formula	symmetry	case	method	volume [Å³/atom]
As2Te3	No. 12	-	PET-MAD-S 1.6+D3(BJ) (machine-learned potential)	28.3
V3Mo3N4	No. 99	-	PET-OMat-S (machine-learned potential)	10.5
HfP2	P6/mmm	-	LDA	15.4
ZrNbAs	No. 139	biaxially strained by +1.6% in the (001) plane	HSE06	18.6